C15 ZrV₂, spin-paired calculation / r2SCAN / E_f: 0.1 eV atom⁻¹
As2 Ce1 Ni2 (P4/nmm, tetragonal) / r2SCAN / E_f: -0.9 eV atom⁻¹